- SnO2 (tin dioxide) (Pbcn): HSE calculated E_g^dir 3.08 eV [experiment: SnO2 (rutile, P42/mnm): band gap = 3.5 eV]
- FeO (iron(II) oxide) (P-1): r²SCAN+U+rVV10 bulk modulus B 171 GPa [experiment: FeO (Fm-3m): bulk modulus = 155 GPa (298 K)]
- KMoS2 (P2/m): r²SCAN magnetization M 0.00 μB/atom
- In4Al4SbAs7 (P2221), interstitial H: r²SCAN+rVV10, against HSE06's band edges E_C − E_D 0.65 eV, acceptor level position above E_v 0.66 eV, deepest defect level measured from the nearest band edge 0.65 eV, H⁺ interstitial formation energy at the valence band edge 1.19 eV
- PtTe2 (P-3m1): r²SCAN+rVV10 E_f -0.43 eV atom⁻¹ [experiment: formation enthalpy = -14 kcal/mol (298 K)]
- Mg4NiO5 (Ama2): r²SCAN+U calculated E_gap 3.77 eV
- Ag2MgSiSe4 (I-4): DD-RSH-CAM with spin-orbit coupling calculated difference between the lowest direct and fundamental band gaps (E_dir − E_g) in DD-RSH-CAM 0.05 eV
- KPt4 (P6_3/mmc): r²SCAN ρ_calc 9.71 g/cc, E_hull (compound itself excluded from the hull) 197 meV atom⁻¹, cohesion energy 4.71 eV atom⁻¹, electronic density of states at the Fermi level N(E_F) 0.93 per eV per atom
- SrBe4O5 (P2_1/c): r²SCAN average volume per atom 9.7 Å^3/atom
- As2O5Te (C2/c): r²SCAN average volume per atom 17.8 Å^3/atom
- AlSi12C12NH (P-3m1): r²SCAN+rVV10 calculated isolated monolayer bandgap 0.87 eV
- Zn11Fe6Ti6O32 (C2/m): r²SCAN+U ρ_calc 5.13 g/cc, E_hull (compound itself excluded from the hull) 14 meV atom⁻¹
- Li6MgTe4 (Cmcm): r²SCAN+rVV10 vertical energy gap from the conduction band edge to the next band up 0.49 eV, minimum splitting between the top two valence bands near the VBM 0.00 eV, minimum eigenvalue of the hole effective-mass tensor 0.69 m_e, largest principal effective mass of holes 1.33 m_e, energy separation between the VBM and the opposite-spin valence band edge 0.00 eV, splitting between the top two valence bands at the VBM 0.00 eV
- Cs3YIr2Te6 (C2/m): r²SCAN average volume per atom 33.9 Å^3/atom
- Fe2RhAu2 (I4/mmm): r²SCAN ρ_calc 13.51 g/cc, cohesion energy 4.33 eV atom⁻¹, electronic density of states at the Fermi level N(E_F) 0.664 per eV per atom
- ZrNi4Cd (F-43m): r²SCAN bulk modulus B 180 GPa